Within r2SCAN meta-GGA, CsKGeF₆ [P312, trigonal] is found to have a magnitude of CQ(K) of 4.58 MHz, a max. NQR freq. (K) of 2.29 MHz, an electric field gradient Vzz at Ge of 0.36 ×10²¹ V/m², an asymmetry parameter η of the Ge EFG tensor of 0.00, a magnitude of CQ(Ge) of 1.69 MHz and a max. NQR freq. (Ge) of 0.282 MHz. Within r²SCAN shifted to the HSE06 gap, Ag₃P₁₁ [Cm, monoclinic] is found to have a refractive index at 589 nm for light polarized along a of 3.85, a nb(589 nm) of 3.89 and a refractive index at 589 nm normal to the ab plane of 3.91. Within r²SCAN+rVV10, Sn₄AsTe₂S [P2/m, monoclinic] is found to have a ħω_p of 4.15 eV, a Fermi velocity vF (rms) of 7.33 ×10⁵ m/s, a product of electrical resistivity ρ and carrier mean free path λ of 22.7 ×10⁻¹⁶ Ω m², a ħω_p,min of 3.99 eV, a largest intraband plasma frequency of 4.27 eV and a ρλ along the most favorable axis of 21.2 ×10⁻¹⁶ Ω m². Within r2SCAN meta-GGA, Ti₄SnPN₂ [P6̄m2, hexagonal] is found to have an E_f of -1.37 eV per atom. Within r²SCAN+rVV10, C₁₄H₁₅BrN₂O [P1̄, triclinic] is found to have a me* at 7° from [110] of 2.4 m_0, an electron effective mass at 7° from the c axis of 11 m_0 and a me* at 17° from [11̄0] of 25 m_0. Within r2SCAN meta-GGA, LaYCrN₄ [P2₁/m, monoclinic] is found to have a hole effective mass along b of 0.71 m_0, a hole effective mass at 6° from the a* axis of 3.6 m_0 and an effective mass of holes at 6° to the c-axis of 6.8 m_0. sodium niobate [Pmn2₁, orthorhombic] was studied in r2SCAN meta-GGA, where its hole eff. mass (a direction) equals 2.4 m_0, its hole effective mass along c equals 4.6 m_0 and its hole effective mass along b equals 4.7 m_0. NaAuC₂ [P4/mmm, tetragonal] was studied in r²SCAN + spin-orbit coupling, where its spin splitting of the valence band equals 0.00 meV, its valence-band linear Rashba/Dresselhaus spin-splitting coefficient equals 0.00 eV Å, its spin splitting of the conduction band equals 0.00 meV and its linear spin-splitting coefficient of the conduction band equals 0.00 eV Å. Within r²SCAN+rVV10, KDyS₂ [R3̄m, rhombohedral] is found to have a single-crystal elastic constant C11 of 105 GPa, a single-crystal elastic constant C12 of 27.2 GPa, a single-crystal elastic constant C13 of 28.0 GPa, a single-crystal elastic constant C33 of 81.1 GPa, a single-crystal elastic constant C44 of 32.4 GPa and a single-crystal elastic constant C14 of 11.5 GPa. CrTe2 [Cmce] was studied in r²SCAN+rVV10, where its ⟨q_Bader⟩(Cr) equals 0.93 e and its ⟨q_Bader⟩(Te) equals -0.47 e. La₂CoCuC [P4/mmm, tetragonal] was studied in r2SCAN meta-GGA, where its ħω_p equals 2.69 eV, its Fermi velocity vF (rms) equals 3.53 ×10⁵ m/s, its product of electrical resistivity ρ and carrier mean free path λ equals 26.3 ×10⁻¹⁶ Ω m², its ħω_p,min equals 2.50 eV, its largest intraband plasma frequency equals 2.78 eV and its ρλ along the most favorable axis equals 24.9 ×10⁻¹⁶ Ω m². YAlSe3 [Cm] was studied in r²SCAN+rVV10, where its average Bader volume per Y atom equals 15.5 Å^3, its average Bader volume per Al atom equals 6.3 Å^3 and its average Bader volume per Se atom equals 36.2 Å^3.